Computed values

| formula | symmetry | system | functional | remark | near-Fermi-level density of states (DOS, window half-width ≈ 0.4 eV) [states/eV per atom] |
|---|---|---|---|---|---|
| W4Ag | No. 87 | Pd on the Ag site, 1 in 5 | HISS | - | 0.533 |
| Sr2Rh3AgSb4 | No. 115 | neutral Sr vacancy, 30-atom cell | r²SCAN | - | 0.572 |
| Ca5SbP2 | No. 140 | neutral Ca self-interstitial, 32-atom cell | r²SCAN | - | 0.224 |
| RuRhCoAl3 | No. 156 | - | rev-vdW-DF2 | - | 0.296 |
| Ta3NbV | No. 12 | W on the Ta site (next to 2 Nb, 8 Ta and 4 V), 16.7% W | WC | - | 1.301 |
| Zr2TiMoC4 | No. 160 | P on the C site (next to 3 Mo and 3 Zr), 1 in 16 | r2SCAN+SOC | doubtful: the cell, or its vacuum, may be too small for this result | 0.192 |
| Mo5RuIrAl | Pmm2 | neutral Ir vacancy, 32-atom cell | HSE06 | - | 0.553 |
| ZrCrB | No. 129 | neutral Cr vacancy, 24-atom cell | optB88-vdW | - | 0.820 |